DFT results

epsilon-Cu3Sn [Pmmn, #59] (ε_biax = +2.4% in the (001) plane) was studied in PBE+D3(BJ), where its N(E) within ~0.2 eV of E_F equals 0.252 states/eV per atom.
tetragonal Sr2Mn2ZnSn3 [I4mm, #107] was studied in SevenNet-0 (machine-learned potential), where its enthalpy of formation equals -0.13 eV/atom.
Within DFT (PBE), Cr3PtN [Pm-3m] is found to have a magnetization M of 0.28 μB per atom.
tetragonal MnRuPt3Ni3 [P4mm, #99] was studied in DFT (PBEsol), where its magnetization M equals 0.92 μB per atom.
Within vdW-DF2, orthorhombic Li4Cl3Br [Cmmm, #65] (uniaxially strained by -1% along [100]) (remark: without LO-TO splitting) is found to have a highest-frequency Γ mode without LO–TO splitting of 407 cm-1.
tetragonal Ba2TiSnO6 [P4/mmm, #123] ((110) in-plane biaxial strain of +2%, no out-of-plane cell relaxation) was studied in MACE-MPA-0 (machine-learned potential), where its strain-induced change in total energy equals 11.05 meV/atom and its mean in-plane stress σ_∥ (positive = tensile) equals 6.069 GPa.
CuPt-ordered Ga2PAs was studied in GFN1-xTB (tight binding), where its lowest zone-center optical phonon frequency (negative if imaginary) equals 58.81 cm-1.
cubic Na3TlF6 [Fm-3m, #225] was studied in SevenNet-0 (machine-learned potential), where its enthalpy of formation equals -2.26 eV/atom.